Calculated properties

We ran rev-vdW-DF2 on SnCd₃Se₂Te₂ in P4mm (remark: doubtful) and found that its lattice constant c is 11.90 Å. We ran DFT (PBE) on the Rh-Ni-Al compound RhNiAl₂ in P4/mmm and found that its mean atomic volume is 12.9 A^3/atom. When CePbGa₂O₆ (cerium lead gallium oxide) in R32 is calculated with DFT (PBE), the a-axis lattice constant is 5.583 Å, the lattice constant c is 13.46 Å, the ρ is 7.989 g/cm^3, the mean distance to the closest neighbouring atom is 2.074 Å, the shortest Ga–neighbor distance in the first coordination shell is 1.977 Å and the longest Ga–neighbour distance in the first coordination sphere is 2.058 Å. When Sr₂CaTi₃O₉ (strontium calcium titanium oxide) in Cmmm (+1% strain applied along the [010] axis) is calculated with DFT-LDA, the mean atomic volume is 11.4 A^3/atom. We ran DFT (PBE) on the Li-Pb-Sn compound Li₂PbSn in P4/mmm (+3% strain applied along the [110] axis) and found that its applied uniaxial stress (σ > 0 for tension) is 1.468 GPa. When SnSi₁₁ (tin silicide) in C222 is calculated with DFT (r2SCAN), the formation energy is 0.47 eV/atom. When Ga₂AlSbAs₂ in Imm2 is calculated with DFT (PBE), the calculated band gap is 0.16 eV. When SnS2 in I4/m (-0.75% uniaxial strain along [001]) is calculated with DFT-LDA (remark: doubtful: the gap is so narrow that the bands may be inverted), the directionally averaged hole effective mass (harmonic mean) is 0.951 m0. When La₂ScGaO₆ (lanthanum scandium gallium oxide) in P4/mmm is calculated with DFT (PBE), the mean atomic volume is 12.8 A^3/atom. We ran DFT (PBEsol) on La₂FeHfS₆ (lanthanum iron hafnium sulfide) in Fm3̄m (remark: doubtful: the gap is so narrow that the bands may be crossed or inverted) and found that its calculated E_g^dir is 0.615 eV. When In3P2As in Imm2 is calculated with PBE+D2 (remark: doubtful: the gap is so narrow that the bands may be inverted), the effective mass of electrons is 0.03 m0. When CsTlF3 in Fm-3m (-1.6% biaxial strain in the (110) plane) is calculated with HSE06@PBE, the calculated band gap is 3.18 eV. We ran rigid-ion Morse (force field) on SrBaTi2O6 in P4/mmm (-2% biaxial strain in the (001) plane) and found that its mean atomic volume is 12.2 A^3/atom. We ran MACE-MPA-0 (machine-learned potential) on ZrCo₂H₄ (zirconium cobalt hydride) in I4₁/a and found that its mean atomic volume is 7.6 A^3/atom. We ran DFT-LDA on tetragonal YOCl in P4/nmm (+3% biaxial strain in the (001) plane) and found that its average electronic part of the relative permittivity is 4.435, its orientationally averaged refractive index in the long-wavelength limit is 2.106 and its signed birefringence (n_ε − n_ω) is -0.064. When MoReSe₄ (molybdenum rhenium selenide) in P6̄m2 (at a pressure of 1 GPa) is calculated with PBE+D3(BJ), the a-axis lattice constant is 3.245 Å, the lattice constant c is 12.53 Å, the ρ is 8.690 g/cm^3, the mean distance to the closest neighbouring atom is 2.524 Å, the shortest Se–neighbor distance in the first coordination shell is 2.522 Å and the longest Se–neighbour distance in the first coordination sphere is 2.526 Å.